single silicon adatom supported on monolayer SnS2 in the 1T phase by transition-state theory on rev-vdW-DF2 with r2SCAN+rVV10's prefactor (remark: the same calculation in r2SCAN+rVV10 missed its lab check on barriers) → surface-diffusion hop rate per path, lowest-barrier direction, 25 °C 4.5e+06 s⁻¹, surface-diffusion hop rate per path, lowest-barrier direction, 100 °C 7.6e+07 s⁻¹, surface-diffusion hop rate per path, lowest-barrier direction, 250 °C 1.9e+09 s⁻¹, surface-diffusion hop rate per path, lowest-barrier direction, 400 °C 1.1e+10 s⁻¹
a single Sb adatom on bare Si(100), with buckled dimers (p(2×2)) by transition-state theory on rev-vdW-DF2 with r2SCAN+rVV10's prefactor (remark: the same calculation in r2SCAN+rVV10 missed its lab check on barriers; the search for paths was incomplete; the adatom is metastable, as it's lower once it enters or rearranges the surface) → surface-diffusion hop rate per path, lowest-barrier direction, 25 °C 1.1e+06 s⁻¹, surface-diffusion hop rate per path, lowest-barrier direction, 100 °C 1.9e+07 s⁻¹, surface-diffusion hop rate per path, lowest-barrier direction, 250 °C 5.1e+08 s⁻¹, surface-diffusion hop rate per path, lowest-barrier direction, 400 °C 3.2e+09 s⁻¹
a single Ga adatom on monolayer MoSe2 by transition-state theory on r2SCAN+rVV10 (remark: this method missed its lab check on barriers; the program warned about an electronic state; may depend on the cell and k-mesh; only a scale, as the barrier is under 3 kT) → surface-diffusion hop rate per path, lowest-barrier direction, 400 °C 3.1e+11 s⁻¹
Ga/Cu(110) (single adatom) by transition-state theory on r2SCAN+rVV10 (remark: this method missed its lab check on barriers) → surface-diffusion hop rate per path, lowest-barrier direction, 25 °C 8.8e+07 s⁻¹, surface-diffusion hop rate per path, lowest-barrier direction, 100 °C 6.8e+08 s⁻¹, surface-diffusion hop rate per path, lowest-barrier direction, 250 °C 6.9e+09 s⁻¹, surface-diffusion hop rate per path, lowest-barrier direction, 400 °C 2.5e+10 s⁻¹
O/Au(100) (single adatom) by transition-state theory on PBEsol with r2SCAN+rVV10's prefactor (remark: the same calculation in r2SCAN+rVV10 missed its lab check on barriers; only a scale, as the barrier is under 3 kT) → surface-diffusion hop rate per path, lowest-barrier direction, 25 °C 5.2e+11 s⁻¹, surface-diffusion hop rate per path, lowest-barrier direction, 100 °C 7.9e+11 s⁻¹, surface-diffusion hop rate per path, lowest-barrier direction, 250 °C 1.3e+12 s⁻¹, surface-diffusion hop rate per path, lowest-barrier direction, 400 °C 1.7e+12 s⁻¹
single hydrogen adatom supported on monolayer HfSe2 in the 1T phase by transition-state theory on r2SCAN+rVV10 (remark: this method missed its lab check on barriers; may depend on the cell and k-mesh) → surface-diffusion hop rate per path, lowest-barrier direction, 25 °C 8.8e+09 s⁻¹, surface-diffusion hop rate per path, lowest-barrier direction, 100 °C 3.5e+10 s⁻¹, surface-diffusion hop rate per path, lowest-barrier direction, 250 °C 1.8e+11 s⁻¹, surface-diffusion hop rate per path, lowest-barrier direction, 400 °C 4.4e+11 s⁻¹
Ti/Os(0001) (single adatom) by transition-state theory on RPBE with r2SCAN+rVV10's prefactor (remark: the same calculation in r2SCAN+rVV10 missed its lab check on barriers) → surface-diffusion hop rate per path, lowest-barrier direction, 25 °C 740000 s⁻¹, surface-diffusion hop rate per path, lowest-barrier direction, 100 °C 1.6e+07 s⁻¹, surface-diffusion hop rate per path, lowest-barrier direction, 250 °C 5.6e+08 s⁻¹, surface-diffusion hop rate per path, lowest-barrier direction, 400 °C 3.9e+09 s⁻¹
a single Ni adatom on Mo(100) by transition-state theory on RPBE with PBEsol's prefactor (remark: the same calculation in r2SCAN+rVV10 missed its lab check on barriers) → surface-diffusion hop rate per path, lowest-barrier direction, 25 °C 7.2e-06 s⁻¹, surface-diffusion hop rate per path, lowest-barrier direction, 100 °C 0.026 s⁻¹, surface-diffusion hop rate per path, lowest-barrier direction, 250 °C 300 s⁻¹, surface-diffusion hop rate per path, lowest-barrier direction, 400 °C 53000 s⁻¹
a single Al adatom on bare MgO(100) by transition-state theory on r2SCAN+rVV10 (remark: this method missed its lab check on barriers) → surface-diffusion hop rate per path, lowest-barrier direction, 25 °C 50000 s⁻¹, surface-diffusion hop rate per path, lowest-barrier direction, 100 °C 1.9e+06 s⁻¹, surface-diffusion hop rate per path, lowest-barrier direction, 250 °C 1.2e+08 s⁻¹, surface-diffusion hop rate per path, lowest-barrier direction, 400 °C 1.2e+09 s⁻¹
a single Ni adatom on Ti(0001) under 1.5% of biaxial compression by transition-state theory on r2SCAN+rVV10 with PBEsol's prefactor (remark: not checked against measurements) → surface-diffusion hop rate per path, lowest-barrier direction, 25 °C 4.1e+10 s⁻¹, surface-diffusion hop rate per path, lowest-barrier direction, 100 °C 9.7e+10 s⁻¹
a single Mn adatom on Rh(111) under 3% of biaxial compression by transition-state theory on PBEsol (remark: not checked against measurements; only a scale, as the barrier is under 3 kT) → surface-diffusion hop rate per path, lowest-barrier direction, 250 °C 1.7e+11 s⁻¹, surface-diffusion hop rate per path, lowest-barrier direction, 400 °C 3e+11 s⁻¹
single W atom adsorbed on clean TiC(100) by transition-state theory on rev-vdW-DF2 with r2SCAN+rVV10's prefactor (remark: the same calculation in r2SCAN+rVV10 missed its lab check on barriers) → surface-diffusion hop rate per path, lowest-barrier direction, 25 °C 3.1e-08 s⁻¹, surface-diffusion hop rate per path, lowest-barrier direction, 100 °C 0.00039 s⁻¹, surface-diffusion hop rate per path, lowest-barrier direction, 250 °C 18 s⁻¹, surface-diffusion hop rate per path, lowest-barrier direction, 400 °C 7000 s⁻¹